First-principles data

Within vdW-DF-C09, ordered Ge0.5Si2.5N4 (space group Pm) is found to have a hole mass (harmonic mean over directions) of 1.030 m_e. Within GGA-PBEsol, ordered AlSb0.25As0.75 (space group P-43m) is found to have a hole mass (harmonic mean over directions) of 0.197 m_e.